Computed values

Q: What does r2SCAN meta-GGA give for palladium copper gallium arsenide (Pd4CuGaAs) in P4/mmm?
A: The density of states at the Fermi level is 0.39 per eV per atom.

Task: estimate the r2SCAN+rVV10 result for InBaGe2Se6 in C2/c.
Answer: density of states at the Fermi level 0.23 per eV per atom